{"formula": "InSnF7", "sg": "P21", "case": "(001) surface", "xc": "r2SCAN+rVV10", "E_vac − E_VBM (semilocal DFT) [eV]": 11.48, "CBM depth below vacuum (semi-local functional) [eV]": 7.34}